First-principles data

We ran r2SCAN meta-GGA on NiRhAs6 (Pmmn, orthorhombic) and found that its K0 is 115 GPa.

We ran r2SCAN meta-GGA on CaNi5B2 (Immm) and found that its K0 is 164 GPa.

We ran r2SCAN meta-GGA on Ca8Y7Bi8GaSe32 (Cm, monoclinic) and found that its K0 is 39 GPa.

We ran r2SCAN meta-GGA on Li2Ag4In3 (C2/m, monoclinic) and found that its K0 is 64 GPa.

When monoclinic Gd2MoO6 is calculated with r²SCAN+U, the K0 is 120 GPa.

We ran r2SCAN meta-GGA on Ni27GaSi26 (Pm-3m, cubic) and found that its K0 is 199 GPa.

We ran r2SCAN meta-GGA on ZrSn2 (Fddd, orthorhombic) and found that its K0 is 95 GPa.

We ran r2SCAN meta-GGA on LaYBi (P4/nmm) and found that its K0 is 54 GPa.

When Co3Be5 (Im-3m) is calculated with r2SCAN meta-GGA, the K0 is 196 GPa.

When Sn3WO6 (C2/c, monoclinic) is calculated with r2SCAN meta-GGA, the K0 is 18 GPa.

We ran r²SCAN+rVV10 on C2Te2F6 (P2_1/c, monoclinic) and found that its K0 is 10 GPa.

We ran DFT (PBEsol) on Mg36TcIr17 (P4/mmm) and found that its K0 is 79 GPa.